monoclinic Ag(O₂)₂F (C2/m) by hybrid DFT (HSE06) → sizes of the largest moments within atomic spheres (O) 0.55 μB
KRuCl4 (P-1) by hybrid DFT (HSE06) → sizes of the largest moments within atomic spheres (Ru) 0.74 μB